DFT results

We ran optB86b-vdW on r2SCAN geometries on a bismuth substitutional in hexagonal osmium (space group P6$_{3}$/mmc) (remark: not checked against measurements) and found that its heat of solution of Bi from bulk bismuth is 4.18 eV.
We ran RPBE on r2SCAN geometries on Sn interstitial in a-Ir$_{45}$Ta$_{55}$ (starting positions at the largest voids, after relaxation, mean over sites) (remark: not checked against measurements; a learned potential made the glass) and found that its incorporation energy with respect to bulk Sn is 0.91 eV.